Simulation summary

At the GAM level, MgZn2HgSeTe3 [Pm, monoclinic] shows a B0 of 33 GPa.
According to PET-OMat-S+D3(BJ) (machine-learned potential), WMo2Se4Te2 [Cm] has a B0 of 55 GPa.
At the r²SCAN level, Mg2Pd3Sn [C2/m, monoclinic] shows a B0 of 119 GPa.
At the PBEsol level, Na3LiCa4Tl4Sn4 [P-43m, cubic] shows a B0 of 32 GPa.
At the rev-vdW-DF2 level, MnPtSeS3 [Pm] (remark: not the ground state; doubtful: it relaxed to a cell whose proportions differ from the given one's by over 8%) shows a B0 of 47 GPa.
According to MACE-MPA-0 (machine-learned potential), Co5GaB2 [Immm, orthorhombic] has a B0 of 210 GPa.
According to PBEsol, Ga3AlPN2As [Pm] has a B0 of 116 GPa.
In experiments on BaTe (Fm-3m), the bulk modulus is 34.1 GPa (298 K, isothermal). At the PET-MAD-S 1.6 (machine-learned potential) level, rock-salt BaTe shows a B0 of 30 GPa.
At the PBEsol level, Al4SbP3 [P-43m, cubic] shows a B0 of 76 GPa.
According to SevenNet-l3i5 (machine-learned potential), Ta4AlS8 [F-43m, cubic] has a B0 of 80 GPa.
At the MACE-MPA-0 (machine-learned potential) level, Nb4CoNi5Al2 [Amm2, orthorhombic] shows a B0 of 179 GPa.
According to PET-MAD-S 1.6 (machine-learned potential), Mg4AgAu5InHg [P2/m, monoclinic] has a B0 of 80 GPa.
According to PBEsol, Ba3CaCo2Na2N2 [Fmmm] has a B0 of 48 GPa.
According to PET-OMAD-S (machine-learned potential), Cd5S2Se2Te [Cm, monoclinic] has a B0 of 51 GPa.
According to PBEsol, Zr2Ag3 [I4/mmm, tetragonal] has a B0 of 117 GPa.
At the r²SCAN level, Zr2VCu3 [R-3m, rhombohedral] shows a B0 of 115 GPa.
At the HSE06 level, Al2Si2S3O3 [P1] shows a B0 of 106 GPa.
According to MACE-MPA-0 (machine-learned potential), HfTi3Ru2 [Amm2, orthorhombic] has a B0 of 169 GPa.
According to Stillinger-Weber (force field), ZnCdHg2Te4 [Cm, monoclinic] has a B0 of 45 GPa.
At the PBEsol level, Zn2SeTe [Cm, monoclinic] shows a B0 of 57 GPa.
According to PET-OMat-S (machine-learned potential), Ag2CdSiS3Te [Cm, monoclinic] has a B0 of 46 GPa.
According to PET-OMat-S (machine-learned potential), TaV5Si2 [P-4m2] has a B0 of 176 GPa.
According to PET-OMat-S (machine-learned potential), Ti2CrAg [P4/mmm, tetragonal] has a B0 of 119 GPa.
At the rigid-ion Morse (force field) level, Ca3Al2O6 [I4/mmm, tetragonal] shows a B0 of 151 GPa.
At the PBEsol level, Co2NiPtB4 [Cm, monoclinic] shows a B0 of 303 GPa.
At the HSE06 level, SrInGaO4 [Imma] shows a B0 of 140 GPa.
According to SevenNet-l3i5 (machine-learned potential), CuBSe2 [Pna21, orthorhombic] has a B0 of 71 GPa.
At the r²SCAN level, CaZrNbVO8 [I-4m2] shows a B0 of 148 GPa.
According to PBEsol, Rb3HCl2 [P-3m1, trigonal] has a B0 of 14 GPa.
According to PBEsol, TaNb2Ru5 [Pbam, orthorhombic] has a B0 of 270 GPa.
According to SevenNet-l3i5+D3(BJ) (machine-learned potential), Ca2ZnO3 [Cmc21, orthorhombic] has a B0 of 93 GPa.
At the Stillinger-Weber (force field) level, Zn3Hg5Se4Te4 [Cm, monoclinic] shows a B0 of 53 GPa.